First-principles data

When the reaction Si-O + H2O → Si-OH + H-O of one molecule with one Si-O bond in porous organosilica glass (SiCOH) with Me/Si = 2/3 (simulation cell: Si27C18O45H54) (one bond chosen as representative, 1.62 Å long, coordination 3 O + 1 C at the attacked Si and 2 Si at the leaving O, angle at that O 141°) is calculated with PBE0-D3(BJ) on r2SCAN+rVV10 geometries (remark: the glass is a bond-switching model), the theoretical gap of the cell at Γ (before the molecule comes) is 7.82 eV, the theoretical gap of the cell at Γ (with the molecule beside it, before it reacts) is 7.50 eV, the theoretical gap of the cell at Γ (at the transition state) is 7.14 eV and the theoretical gap of the cell at Γ (in the product) is 7.78 eV. We ran PBE0-D3(BJ) on r2SCAN+rVV10 geometries on the reaction Si-N + H2 → Si-H + H-N of one molecule with one Si-N bond in hydrogenated amorphous silicon carbonitride (SiCN:H) with 39% H (modelled as Si36N22C28H54) (at one 1.78 Å bond picked as typical, with the attacked Si bonded to 3 N and 1 C, and the leaving N to 3 Si at angles of 120° and 125° to the bond) (remark: the glass is a bond-switching model) and found that its theoretical gap of the cell at Γ (before the molecule comes) is 5.67 eV, its theoretical gap of the cell at Γ (with the molecule beside it, before it reacts) is 5.67 eV and its theoretical gap of the cell at Γ (in the product) is 5.66 eV.